DFT results

DFT-r2SCAN gives a dilute Au solute in epsilon-Ag3Sn (space group Pmmn) an E_sol(Au_Ag) of -0.16 eV, an E_sol(Au_Ag) at the solubility limit of 0.13 eV, a misfit volume of substitutional gold on the silver sublattice of 0.2 Å3 and an Au–vacancy binding energy for Au on the Ag site of 0.06 eV.